Simulation summary

Within TASK, interstitial Ga near the interface of amorphous Al2O3 on amorphous InGa3Zn2O8 (1.8 Å into the amorphous InGa3Zn2O8 from interface 1, bonded to 4 O at charge +3, bonded to 3 O + 1 Zn at charge +1) (remark: one site in one model; a metastable level in HSE06; the glass itself may hold the carrier; includes a wider rearrangement of the stack; not converged with the cell's size; an unsure charge correction; its depth differs with its charge; the same calculation in HSE06 missed its lab check) is found to have a transition level above valence band of amorphous InGa3Zn2O8 (+3/+2) of 2.42 eV.
interstitial F near the interface of amorphous HfO2 on amorphous InGa3Zn2O8 (5.4 Å into the amorphous InGa3Zn2O8 from interface 1, bonded to 1 Ga at charge +1, bonded to 2 Zn at charge -1) was studied in DFT-HSE06 (remark: one site in one model; a metastable level; the glass itself may hold the carrier; this method missed its lab check), where its transition level above valence band of amorphous InGa3Zn2O8 (0/-1) equals 0.78 eV, its transition level below conduction band of amorphous InGa3Zn2O8 (0/-1) equals 2.09 eV, its transition level above valence band of amorphous HfO2 (0/-1) equals 0.38 eV and its transition level below conduction band of amorphous HfO2 (0/-1) equals 5.18 eV.